DFT results

compound  symmetry  case  method  difference in total cell magnetic moment (with minus without one interstitial C atom) [μB]
cubic Co<sub>7</sub>NiSi<sub>16</sub>  Fm-3m  point defect C<sub>i</sub>  PBEsol  0.00